Calculated properties

| Compound | Space group | Theory | Result |
|---|---|---|---|
| NaSeO₄ | P1̄ | HSE06+BSE | lowest direct exciton binding energy 3.037 eV; lowest dipole-allowed exciton energy 4.150 eV; threshold energy for strong absorption (10 per micrometer) 4.433 eV |
| Sr2SI2 | P-3m1 | HSE06+BSE | lowest direct exciton binding energy 0.496 eV; lowest dipole-allowed exciton energy 3.894 eV; threshold energy for strong absorption (10 per micrometer) 3.764 eV; 589 nm reflectivity 14.96 %; optical constant n at 589 nm 2.261 |